DFT results

Compound, System, Functional, Remark, Result
bare Ru(0001) surface, "reaction Ti(NMe2)4 → C8H23N4Ti* + H* (by C-H scission; Ti(NMe2)4 = tetrakis(dimethylamido)titanium) at a full inhibitor layer of (dimethylamino)trimethylsilane (bound by SiMe3(NMe2) → SiC5H14N* + ½ H2; 1.9 per nm²), less one molecule per cell,, in-plane cell area 1.57 nm²", r2SCAN+rVV10, "an unconfirmed saddle; the inhibitors move aside, over an unknown barrier", reacting C–H bond distance at the saddle point 1.51 Å; reacting H–Ru bond distance at the saddle point 1.68 Å; reacting C–Ru bond distance at the saddle point 2.29 Å
bare Mo(110), "reaction Mo(PhEt)2 → C16H19Mo* + H* (by C-H scission; Mo(PhEt)2 = bis(ethylbenzene)molybdenum) at a full inhibitor layer of acetic acid (bound by AcOH → C2H3O* + O* + ½ H2; 3.9 per nm²), 1.54 nm² cell", r2SCAN+rVV10, -, reacting C–H bond distance at the saddle point 1.67 Å; reacting H–Mo bond distance at the saddle point 2.00 Å; reacting C–Mo bond distance at the saddle point 3.03 Å
bare W(110) surface, "reaction Ru(EtCp)2 → C14H17Ru* + H* (by C-H scission; Ru(EtCp)2 = bis(ethylcyclopentadienyl)ruthenium) at a full inhibitor layer of pyridine (bound by pyridine → C5H4N* + ½ H2; 4.7 per nm²), less one molecule per cell,, in-plane cell area 1.48 nm²", r2SCAN+rVV10, "the inhibitors move aside, over an unknown barrier", reacting C–H bond distance at the saddle point 1.53 Å; reacting H–W bond distance at the saddle point 2.51 Å; reacting C–W bond distance at the saddle point 2.41 Å
bare Cu(111) surface, "reaction Hf(NMe2)4 → C8H23HfN4* + H* (by C-H scission; Hf(NMe2)4 = tetrakis(dimethylamido)hafnium) at a full inhibitor layer of HCOOH (bound by HCOOH → CHO2* + ½ H2; 6.7 per nm²), less one molecule per cell,, in-plane cell area 1.48 nm²", r2SCAN+rVV10, "an unconfirmed saddle; the inhibitors move aside, over an unknown barrier", reacting C–H bond distance at the saddle point 1.41 Å; reacting H–Cu bond distance at the saddle point 2.19 Å; reacting C–Cu bond distance at the saddle point 3.39 Å